Computed values

According to DFT-PBEsol, HfInF5 (Imm2, orthorhombic) has a mean clamped-ion dielectric constant of 2.491 and a directionally averaged long-wavelength refractive index of 1.578.
According to DFT-PBEsol, InGaAlBP4 (I-4) (remark: doubtful) has a mean clamped-ion dielectric constant of 10.87 and a directionally averaged long-wavelength refractive index of 3.297.
According to BLYP, Na2SnGeCl6 (R3) (remark: doubtful) has a mean clamped-ion dielectric constant of 2.909, a directionally averaged long-wavelength refractive index of 1.705 and a refractive index difference ne − no of -0.020.
According to DFT-PBEsol, Ba2O8IBr3 (C2, monoclinic) has a mean clamped-ion dielectric constant of 3.781 and a directionally averaged long-wavelength refractive index of 1.944.
At the DFT-PBEsol level, HfIn2Cl2Br4 (C2/m, monoclinic) shows a mean clamped-ion dielectric constant of 4.944 and a directionally averaged long-wavelength refractive index of 2.223.
According to DFT-PBEsol, In6AlP7 (R3m) (remark: doubtful) has a mean clamped-ion dielectric constant of 10.81, a lattice thermal conductivity (κxx + κyy + κzz)/3 at 300 K of 30.39 W m⁻¹ K⁻¹, a κph(300 K) perpendicular to the c axis of 34.02 W m⁻¹ K⁻¹, a lattice thermal conductivity parallel to c (300 K) of 23.12 W m⁻¹ K⁻¹, an isotopically pure lattice thermal conductivity κ_pure at 300 K, averaged over x, y and z of 30.53 W m⁻¹ K⁻¹ and a directionally averaged long-wavelength refractive index of 3.287.
According to DFT-PBEsol, AlInCuLiTe3S (P1, triclinic) (remark: doubtful) has a mean clamped-ion dielectric constant of 8.748 and a directionally averaged long-wavelength refractive index of 2.958.
At the EV93 level, CsK2Cu3As2 (R-3m) (at 8 GPa) (remark: doubtful) shows a mean clamped-ion dielectric constant of 9.463 and a directionally averaged long-wavelength refractive index of 3.076.
At the DFT (LDA) level, B3 magnesium telluride shows a mean clamped-ion dielectric constant of 5.655, a directionally averaged long-wavelength refractive index of 2.378 and a refractive index difference ne − no of 0.000.
According to DFT-PBEsol, Mg2As2S4BrCl (Cm, monoclinic) (at the lattice parameters of Mg2Sb2S4BrCl) (remark: doubtful) has a mean clamped-ion dielectric constant of 7.332 and a directionally averaged long-wavelength refractive index of 2.708.
At the DFT-PBEsol level, Ga2Cu2SeS3 (C2, monoclinic) (remark: doubtful) shows a mean clamped-ion dielectric constant of 9.549 and a directionally averaged long-wavelength refractive index of 3.090.
At the DFT (r2SCAN) level, LuScAu2O6 (P2/m) (on the lattice of ScGaAu2O6) (remark: doubtful) shows a mean clamped-ion dielectric constant of 6.176 and a directionally averaged long-wavelength refractive index of 2.485.